Computed values

Crystal	System	Method	Remark	Segregation energy from layer 9 to layer 4 (beneath a dimer row), negative if favorable [eV]
2×1-reconstructed clean Ge(001)	neutral Te atom on Ge's site, 1.28 nm² supercell	HSE06-D3(BJ)//r²SCAN+rVV10	r2SCAN+rVV10 missed its lab check; includes a rearrangement of the surface; may include the trapping of the dopant's carrier; the dopant has lost some of that site's bonds	-1.05